Simulation summary

## amorphous HfO2 surface bearing 6.7 OH groups per nm², reaction [C3H7O]* + Hf(NMe2)4 → NMe2* + [C3H7O]Hf(NMe2)3 (Hf(NMe2)4 = tetrakis(dimethylamido)hafnium) at a full inhibitor layer of isopropanol (bound by iPrOH + OH* → C3H7O* + H2O; 5.0 per nm²), less one molecule per cell,, surface cell area 1.19 nm², p = 10 Pa
transition-state theory on optB88-vdW//r2SCAN+rVV10 results
remark: not checked against measurements; an unconfirmed saddle; one patch of a glass that a learned potential made; with estimated vibrations
log10 of the rate constant of the reaction from the adsorbed state in s⁻¹ (250 °C): -21.9

## bare Ru(0001) slab, tricarbonyl(2,3-dimethylbutadiene)ruthenium adsorbed, surface cell area 1.01 nm²
r2SCAN+rVV10 results
shortest distance from the molecule's Ru to the surface's Ru: 2.76 Å

## α-cristobalite SiO2(101) with 4.9 Cl per nm², bis(ethylbenzene)molybdenum adsorbed, 1.63 nm² cell, gas at 10 Pa
transition-state theory on HSE06-D3(BJ)//r2SCAN+rVV10 results
remark: not checked against measurements
log10 of the equilibrium fractional coverage by the intact molecule, ignoring reactions (250 °C): -7.9

## bare Co(0001), tricarbonyl(trimethylenemethane)ruthenium adsorbed on a full inhibitor layer of butanal (bound by butanal → C4H7O* + ½ H2; 6.1 per nm²), less one molecule per cell,, 1.47 nm² cell, gas at 10 Pa
transition-state theory on optB88-vdW//r2SCAN+rVV10 results
remark: not checked against measurements; the reference layer relaxed to a lower form; with estimated vibrations
log10 of the equilibrium fractional coverage by the intact molecule, ignoring reactions (250 °C): -9.7

## native oxide of molybdenum, modeled as amorphous MoO3 with 4.1 OH per nm², reaction [C2H3O2]* + MoO2Cl2 → Cl* + [C2H3O2]MoO2Cl* at a full inhibitor layer of acetic acid (bound by AcOH + OH* → C2H3O2* + H2O; 4.1 per nm²), surface cell area 1.46 nm²
r2SCAN+rVV10 results
remark: not checked against measurements; one patch of a glass that a learned potential made; the reference layer relaxed to a lower form
reaction energy (from the separated reactants to the adsorbed products): -0.88 eV

## hydroxylated m-ZrO2(-111) with 4.5 bridging OH/nm², reaction Zr(NMe2)4 → Zr(NMe2)3* + NMe2* (Zr(NMe2)4 = tetrakis(dimethylamido)zirconium) at a full inhibitor layer of aniline (bound by aniline + OH* → C6H6N* + H2O; 2.3 per nm²), less one molecule per cell,, surface cell area 1.33 nm², p = 10 Pa
transition-state theory on HSE06-D3(BJ)//r2SCAN+rVV10 results
remark: not checked against measurements; other bonds change too; the product can fall back, so it assumes a further step that takes 1 s; with estimated vibrations
log10 of the net rate per site in s⁻¹, ignoring competing reactions (150 °C): 4.2
log10 of the net rate per site in s⁻¹, ignoring competing reactions (250 °C): 3.9
log10 of the net rate per site in s⁻¹, ignoring competing reactions (350 °C): 0.7

## pristine (100) surface of TiN, reaction Mo(MeCp)(CO)2(NO) → O* + C8H7MoNO2* (Mo(MeCp)(CO)2(NO) = dicarbonyl(methylcyclopentadienyl)(nitrosyl)molybdenum) at a full inhibitor layer of aniline (bound by aniline → C6H6N* + ½ H2; 4.5 per nm²), surface cell area 1.78 nm²
optB88-vdW//r2SCAN+rVV10 results
remark: not checked against measurements; from a constrained structure, not a true saddle
transition-state energy (relative to the separated reactants): 3.01 eV
shift of the transition-state energy by the inhibitor (inhibited less uninhibited surface, each at its best site): 5.13 eV

## bare W(110), reaction [C4H9S]* + Mo(C6H6)2 → [C4H9S]Mo(C6H6)* + C6H6 at a full inhibitor layer of butanethiol (bound by BuSH → C4H9S* + ½ H2; 6.1 per nm²), 1.48 nm² cell
r2SCAN+rVV10 results
remark: not checked against measurements; a structure isn't fully relaxed; from a constrained structure, not a true saddle
transition-state energy (relative to the separated reactants): 8.64 eV

## bare Cu(111) slab, reaction Ru(dmpd)2 → C14H21Ru* + H* (by C-H scission; Ru(dmpd)2 = bis(2,4-dimethylpentadienyl)ruthenium) at a full inhibitor layer of butanethiol (bound by BuSH → C4H9S* + ½ H2; 6.1 per nm²), less one molecule per cell,, surface cell area 1.48 nm²
r2SCAN+rVV10 results
remark: a surface atom is drawn up, over an unknown barrier; an unconfirmed saddle
Bader charge of the reacting Cu atom at the transition state: 0.46 e
Bader charge of the reacting C atom at the transition state: -0.15 e
Bader charge of the reacting H atom at the transition state: -0.07 e

## Si(100)-(2×1), with one NH2 and one H on each dimer, and every NH2 on the same side of the row, reaction N-H* + Hf(NMe2)4 → N-Hf(NMe2)3* + HNMe2 (Hf(NMe2)4 = tetrakis(dimethylamido)hafnium) at a full inhibitor layer of butanethiol (bound by BuSH + NH2* → C4H9S* + NH3; 3.4 per nm²), less one molecule per cell,, 1.18 nm² cell
rev-vdW-DF2//r2SCAN+rVV10 results
remark: not checked against measurements; an unconfirmed saddle
transition-state energy (relative to the separated reactants): 0.20 eV
activation barrier (from the adsorbed state): 0.96 eV

## Mo(110) with a (2×1) overlayer of 0.5 ML O in threefold hollow sites, reaction [C4H9S]* + MoCl5 → Cl* + [C4H9S]MoCl4 at a full inhibitor layer of butanethiol (bound by BuSH → C4H9S* + ½ H2; 5.0 per nm²), surface cell area 1.82 nm²
rev-vdW-DF2//r2SCAN+rVV10 results
remark: not checked against measurements
reaction energy (from the separated reactants to the adsorbed products): -1.37 eV

## a-Si3N4 with 4.3 NH2/nm² and 4.3 NH/nm², reaction Si(NCO)4 → SiC4N4O4* (in which the surface's Si-N bond parts), surface cell area 1.16 nm²
r2SCAN+rVV10 results
remark: not checked against measurements; its edge-sharing tetrahedra may be unusually reactive; one patch of a glass that a learned potential made; the reference surface relaxed to a lower form; the slab has a lower form; the surface rearranged as it relaxed
reaction energy (from the separated reactants to the adsorbed products): -1.91 eV